gold bismuth selenide Au3BiSe4 [I-42m]
functional: DFT-HSE06
density of states within about 0.4 eV of the Fermi level: 0.445 states/eV per atom

rhombohedral Sb2Te3 [R-3m], +1.6% uniaxial strain along [1-100]
functional: MACE-MPA-0+D3(BJ) (machine-learned potential)
energy relative to the unstrained cell: 0.887 meV/atom
uniaxial stress, positive in tension: 0.574 GPa

Hf-Fe-Ir-Zn compound HfFeIrZn [F-43m]
functional: MS-B86bl
volume: 14.5 Å³/atom

ZnAl2SnAs4 [I-42m]
functional: DFT-r2SCAN
volume: 24.0 Å³/atom

Al2PAs [I-42d]
functional: PET-OMat-S+D3(BJ) (machine-learned potential)
remark: without LO-TO splitting
top optical phonon: 433 cm-1

Mg2Zn3S4Te [R3m]
functional: DFT-r2SCAN
volume: 22.6 Å³/atom

Cd2Si2AsP3 [C2]
functional: PET-MAD-S 1.6 (machine-learned potential)
shear modulus (Hill average): 37.95 GPa
Young's modulus (Hill average): 97.19 GPa
Poisson's ratio (Hill average): 0.281
longitudinal speed of sound in a polycrystal: 5.405 km/s
transverse speed of sound in a polycrystal: 2.985 km/s
elastic Debye temperature: 354.1 K

calcium peroxide [Immm]
functional: AFQMC
cohesive energy: 4.593 eV/atom